Computed values

One He atom in densified a-SiO$_2$ (at one supercell's bottleneck, ringed by 6 Si and 6 O atoms and centred 1.85 Å from the nearest atom of the empty host, with a closest He–O contact of 2.13 Å) was studied in PBE0-D3(BJ) on r²SCAN+rVV10 geometries (remark: not checked against measurements; the glass is a bond-switching model), where its percolation barrier for permeation through the glass, measured from the free gas equals 0.67 eV and its activation energy for diffusion, from the most stable site to the top of the easiest path through the glass equals 0.65 eV.